crystal & case & theory & remark & result \\
\hline
Ta at the coincidence interface of Mo(110) with Ta-terminated WC-type TaN(0001) & area per solute 1.05 nm², supercell with 15:14 surface cells, rotation angle 0.4°, in-plane strains in TaN of 1.4% and -0.7% & RPBE & the same calculation in r2SCAN missed its lab check; an idealized interface, with no sites tried inside the TaN & Δ(2γ_int) per solute atom in the Rice-Wang model, solute on the Mo fracture surface (negative = embrittling) -0.04 eV \\
hcp-Ru STGB (10-13)[1-210] with W solute & solute coverage of one atom per 0.67 nm² & r2SCAN meta-GGA & only its sign was checked against measurements; the host has moments that may be an artifact & Rice-Wang strengthening energy per solute atom (positive = strengthening, negative = embrittling), solute in its most stable site on either fracture surface 0.02 eV; segregation-induced change in ideal work of fracture per unit area, solute at its most stable site on either fracture surface 0.00 J m-2 \\
interstitial H at the metastable form of the coincidence interface of Si-terminated NiSi2(111) with O-terminated α-quartz SiO2(0001) & one solute atom per 0.88 nm², matched at 7:4 surface cells, rotated by 19.1°, SiO2 strained by 2.4% and 2.4% & DFT (PBEsol) & the same calculation in r2SCAN missed its lab check; an idealized interface, with no sites tried inside the SiO2; the partner has distorted; the clean interface may be only metastable; the fracture surfaces are metastable; the conductor would break within itself first; the bare oxygen-rich face may have a lower form & change in ideal work of separation per segregant atom, Rice-Wang thermodynamic model, segregant on the NiSi2 fracture surface (negative if embrittling) -0.43 eV \\
Cu at the coincidence-lattice interface between Rh(111) and Si-terminated 3C-SiC(111) & area per solute 0.75 nm², supercell with 4:3 surface cells, rotation angle 30°, in-plane strains in SiC of 0.7% and 0.7% & r2SCAN meta-GGA & this method missed its lab check; an idealized interface, with no sites tried inside the SiC; the conductor would break within itself first & Δ(2γ_int) per solute atom in the Rice-Wang model, solute on the Rh fracture surface (negative = embrittling) -0.15 eV; solute-induced change in work of separation, with the solute on the Rh side after fracture -0.03 J m-2 \\
Ir Σ5 (001) twist GB (fcc) with F & solute coverage of one atom per 0.74 nm² & r2SCAN meta-GGA & only its sign was checked against measurements & ΔW_sep per solute atom (Rice-Wang), as-cleaved solute site, negative for embrittlement -2.48 eV; Δ(2γ_int), solute left at its as-cleaved site -0.54 J m-2 \\
B at the coincidence interface of Cu(111) with N-terminated TiN(111) & one solute atom per 0.66 nm², matched at 4:3 surface cells, rotated by 30°, TiN strained by -2.4% and -2.4% & r2SCAN meta-GGA & this method missed its lab check; an idealized interface, with no sites tried inside the TiN & change in ideal work of separation per segregant atom, Rice-Wang thermodynamic model, segregant on the TiN fracture surface (negative if embrittling) -2.10 eV; change in interfacial work of separation ΔW_sep per area, solute on the TiN side after fracture -0.51 J m-2 \\
interstitial C at the coincidence interface of B20 CoSi(001) with Ta-terminated WC-type TaN(0001) & area per solute 1.54 nm², supercell with 8:21 surface cells, rotation angle 0°, in-plane strains in TaN of -0.5% and -1.5% & DFT (PBEsol) & the same calculation in r2SCAN missed its lab check; an idealized interface, with no sites tried inside the TaN; the interface was relaxed in a higher electronic state; a lower, rearranged form isn't counted; the conductor would break within itself first & change in ideal work of separation per segregant atom, Rice-Wang thermodynamic model, segregant on the CoSi fracture surface (negative if embrittling) 1.18 eV \\
In at the Σ9 (221)[1-10] symmetric tilt grain boundary in bcc Mo & one solute atom per 0.89 nm² & DFT (PBEsol) & only its sign in r2SCAN was checked against measurements & Rice-Wang strengthening energy per solute atom (positive = strengthening, negative = embrittling), solute in its most stable site on either fracture surface -1.46 eV \\
In at the Ta-terminated Cu(111)/B1-TaN(111) coincidence interface & area per solute 0.72 nm², supercell with 13:9 surface cells, rotation angle 13.9°, in-plane strains in TaN of -2.3% and -2.3% & RPBE & the same calculation in r2SCAN missed its lab check; an idealized interface, with no sites tried inside the TaN; the partner has distorted; the conductor would break within itself first & Δ(2γ_int) per solute atom in the Rice-Wang model, solute on the Cu fracture surface (negative = embrittling) -0.66 eV \\
P at the coincidence interface of Mo(110) with N-terminated TiN(111) & one solute atom per 0.98 nm², matched at 14:13 surface cells, rotated by 0.8°, TiN strained by 0.2% and -2.7% & DFT (PBEsol) & the same calculation in r2SCAN missed its lab check; an idealized interface, with no sites tried inside the TiN; the fracture surfaces are metastable & change in ideal work of separation per segregant atom, Rice-Wang thermodynamic model, segregant on the TiN fracture surface (negative if embrittling) -2.16 eV \\
Si-site Cl at the Σ11 symmetric tilt grain boundary with (113) boundary plane and [1-10] tilt axis in fluorite CoSi2 & solute coverage of one atom per 0.94 nm² & DFT (PBEsol) & not checked against measurements; the fracture surfaces are metastable & ΔW_sep per solute atom (Rice-Wang), as-cleaved solute site, negative for embrittlement -3.15 eV \\
S substituting for Sc at the Σ3 (112)[1-10] symmetric tilt grain boundary in L12 Al3Sc & one solute atom per 1.64 nm² & DFT (PBEsol) & not checked against measurements; the cut leaves faces that lie above the crystal's plain ones & Rice-Wang strengthening energy per solute atom (positive = strengthening, negative = embrittling), solute in its most stable site on either fracture surface -1.59 eV \\
P impurity at the Σ9 (221)[1-10] symmetric tilt grain boundary in face-centered cubic Cu & solute coverage of one atom per 0.77 nm² & r2SCAN meta-GGA & only its sign was checked against measurements & Rice-Wang strengthening energy per solute atom (positive = strengthening, negative = embrittling), solute in its most stable site on either fracture surface -0.75 eV; segregation-induced change in ideal work of fracture per unit area, solute at its most stable site on either fracture surface -0.16 J m-2 \\
substitutional P on Al sites at the (101)[010] symmetric tilt grain boundary of θ-phase CuAl2 & solute coverage of one atom per 0.92 nm² & r2SCAN meta-GGA & not checked against measurements; a lower structure of the clean boundary exists & Rice-Wang strengthening energy per solute atom (positive = strengthening, negative = embrittling), solute in its most stable site on either fracture surface -0.68 eV; segregation-induced change in ideal work of fracture per unit area, solute at its most stable site on either fracture surface -0.12 J m-2; energy to transfer the solute from a substitutional site in bulk CuAl2 to its most stable site on either fracture surface -0.93 eV \\
Cl_Ti substitutional defect at the (011) twin boundary in C54-type TiSi2 & area per solute 1.13 nm², axis convention a < b < c & DFT (PBEsol) & not checked against measurements & Rice-Wang strengthening energy per solute atom (positive = strengthening, negative = embrittling), solute in its most stable site on either fracture surface -4.50 eV \\
interstitial H at the Σ3 (111)[1-10] symmetric tilt grain boundary in fluorite NiSi2 & one solute atom per 0.88 nm² & DFT (PBEsol) & not checked against measurements & Rice-Wang strengthening energy per solute atom (positive = strengthening, negative = embrittling), solute in its most stable site on either fracture surface -0.29 eV \\